Computed values

gadolinium silver silicide (GdAgSi) in P-62m; DFT (r2SCAN); plasma frequency 1.02 eV; root-mean-square Fermi velocity 2.84 ×10⁵ m/s; ρ0λ product 148 ×10⁻¹⁶ Ω m²; lowest Drude plasma frequency 0.79 eV; maximum Drude plasma frequency 1.37 eV; ρ0λ along the best axis 98.9 ×10⁻¹⁶ Ω m²